Formula, Symmetry, System, Functional, "d_min(C–Se), q = +4 [Å]", "Δr(C) from the lattice site, q = +4 [Å]", "d_min(C–Se), q = +2 [Å]", "Δr(C) from the lattice site, q = +2 [Å]", "d_min(C–Sb), q = -2 [Å]", "Δr(C) from the lattice site, q = -2 [Å]"
orthorhombic Sb₂Se₃, Pnma, "carbon incorporated on the selenium sublattice, on the 4c site with 3 Sb neighbours at a mean 2.87 Å", HSE06, 1.82, 3.22, 1.80, 0.48, 2.09, 0.69